- bare Mo(110) slab, C atom (in C6H14N; bonded to H, N and 2 C; one of 2 alike) of the adsorbed product of the step SiH3(NiPr2) → SiH3* + NiPr2*, adsorption density 0.89 nm⁻²: RPBE ΔSCF on r²SCAN+rVV10 geometries (remark: not checked against measurements; the product may have lower forms) core-level C 1s binding-energy shift (relative to C bonded to H, N and 2 C in gaseous SiH3(NiPr2), after adding the adsorbate-free surface's work function) -1.28 eV
- Cu substituting for W at the coincidence interface of tetragonal WSi₂(110) with Ti-terminated TiN(111), areal solute density 1/0.71 nm⁻², commensurate 4:9 surface cells, θ = 0.2°, ε(TiN) = 1.2%, 0.4%: RPBE (remark: the same calculation in r2SCAN missed its lab check; an idealized interface, with no sites tried inside the TiN; the conductor would break within itself first) ΔW_sep per solute atom (Rice-Wang), solute on the TiN fracture surface, negative for embrittlement 0.39 eV
- gaseous CHBrI⁺, cation of: bromoiodomethyl radical: ωB97M-V//ωB97X-D3(BJ) spin multiplicity of the ground state 1
- AlN (wurtzite), Zn content 16.7% and Zr content 16.7% of cation sites, (0001) film, +1% biaxial strain, one Al₃₂Zn₈Zr₈N₄₈ SQS, single-domain: LDA (remark: the same calculation in r2SCAN+rVV10 missed its lab check) substrate-clamped piezoelectric constant d33,f in the out-of-plane direction 11.45 pm/V
- 1st TS of Mo-O scission in MoO₃ wet etching (etchant H₂SO₄, water solvent, cluster model MoO₂(OH)-OMoO₂OH), 3 further explicit waters, etchant at 1 mol/L, its parts already together, a path on which the metal first binds the new group; at this point: Mo-O forms: ωB97M-V/SMD//B3LYP-D4 WBI of the Mo–O bond to the leaving group 0.81, IAO-derived charge of the molybdenum center 1.94 e, IAO partial charge of the leaving oxygen atom -0.82 e, WBI(Mo–O, forming) 0.04
- gas-phase reaction CH3NC(CH3)NCO → CH3NC(CH3)N + CO: ωB97M-V//PBE0-D3(BJ) (remark: not checked against measurements; unsure, as CCSD(T) disagrees; a species has a lower, rearranged form) ΔHr(T = 298 K) 304.9 kJ mol⁻¹
- indium(III) phosphide in F4̄3m, pulled along [111] under a steady isostatic pressure of 4 GPa, otherwise free to deform, stress and strain zeroed after pressurization: RPBE true tensile stress σ at ε = 15% 13.3 GPa
- (1̄11) surface of β-ZrF₄, reaction Zr(C2H5)2* + 2 F* → Zr vacancy + ZrF2(C2H5)2(g) at a top Zr atom (originally bonded to 6 F), surface area of 1.80 nm² per cell: RPBE//r²SCAN+rVV10 (remark: not checked against measurements) E_des of the etch product -0.07 eV
- reduced-density amorphous InGaZnO₄ (ρ = 4.75 g cm⁻³), O atom (bonded to 2 In and 2 Zn at 1.96 to 2.24 Å), non-defective cell, melt-quench realization 7: r²SCAN with semicore states (remark: such values missed their lab check; a learned potential made the glass) C_Q(¹⁷O) 1.90 MHz
- the gas-phase oxidative addition Pt(acac)2 + SiH4 → PtH(SiH3)(acac)2, acac: acetylacetonate: transition-state theory with Eckart tunneling on PBE0-D3(BJ)//ωB97X-D3(BJ) (remark: the same calculation in ωB97M-V missed its lab check on rates; may be far slower at low pressure) decadic logarithm of the reaction rate constant in cm³ per molecule per second at 100 °C in the high-pressure limit -27.1, decadic logarithm of the reaction rate constant in cm³ per molecule per second at 200 °C in the high-pressure limit -23.9, decadic logarithm of the reaction rate constant in cm³ per molecule per second at 300 °C in the high-pressure limit -21.8, decadic logarithm of the reaction rate constant in cm³ per molecule per second at 400 °C in the high-pressure limit -20.3
- W(110) (clean surface), reaction MoO2Cl2 → MoO2Cl* + Cl* at a full inhibitor layer of dichlorodimethylsilane (bound by SiMe2Cl2 → SiC2H6* + 2 Cl*; 2.0 per nm²), 1.48 nm² supercell, gas pressure 10 Pa: transition-state theory on rev-vdW-DF2//r²SCAN+rVV10 (remark: not checked against measurements; the inhibitors move aside, over an unknown barrier; with estimated vibrations) common logarithm of the net per-site reaction rate in s⁻¹ at 250 °C, competition from other reactions ignored 4.2, common logarithm of the net per-site reaction rate in s⁻¹ at 400 °C, competition from other reactions ignored 4.0, common logarithm of the net per-site reaction rate in s⁻¹ at 550 °C, competition from other reactions ignored 3.6
- elemental silicon-I, nearest-neighbor Hᵢ–Au_Si pair, overall spin moment 2 μB when the defect charge is 0, 1 μB when it is -1: DD-r²SCAN (remark: the spin is unsure; other motions may carry the capture; one vibration describes it poorly; such barriers missed their lab check, and real ones can be far lower) hole capture barrier from Marcus theory (initial charge state -1) 0.32 eV
- Ru(0001) (clean surface), trimethylaluminium adsorbed on a full inhibitor layer of acetic acid (bound by AcOH → C2H3O2* + ½ H2; 7.6 per nm²), less one molecule per cell,, A = 1.57 nm² per cell: transition-state theory on r²SCAN+rVV10 (remark: not checked against measurements; the inhibitors move aside, over an unknown barrier; with estimated vibrations) Arrhenius activation energy for molecular desorption (250 °C) 0.72 eV, log10 of the prefactor of molecular desorption in s⁻¹ at 250 °C 18.5, decadic logarithm of the molecular desorption rate constant in s⁻¹ at 150 °C 9.9, decadic logarithm of the molecular desorption rate constant in s⁻¹ at 250 °C 11.6, decadic logarithm of the molecular desorption rate constant in s⁻¹ at 350 °C 12.7
- CoF(H₂O)₅²⁺ (aq), S = 0 state in an octahedral environment: ωB97M-V/SMD//B3LYP-D4 with 12 explicit outer waters net IAO charge on the outer-sphere waters 0.73 e
- disordered RuO2 layer on Ru(0001), with 3.8 OH per nm² (a model of ruthenium's native oxide), reaction O-[C3H9Si]* + Hf(NMe2)4 → O-Hf(NMe2)3* + [C3H9Si]NMe2 (Hf(NMe2)4 = tetrakis(dimethylamido)hafnium) at a full inhibitor layer of (dimethylamino)trimethylsilane (bound by SiMe3(NMe2) + H* → SiC3H9* + C2H7N; 2.5 per nm²), less one molecule per cell,, 1.57 nm² cell: optB88-vdW//r²SCAN+rVV10 (remark: not checked against measurements; its electronic state is in doubt; one patch of a glass that a learned potential made; other bonds change too) ΔE, separated reactants → separated products -0.91 eV
- single Li atom on free-standing monolayer 1H-MoS₂ with one S of the top layer substituted by O: r²SCAN+rVV10 (remark: not checked against measurements) top-to-bottom penetration barrier (Eb) from the as-landed adsorbed state 4.99 eV, through-layer migration barrier for an atom landing on the lower face, relative to its landing site 4.57 eV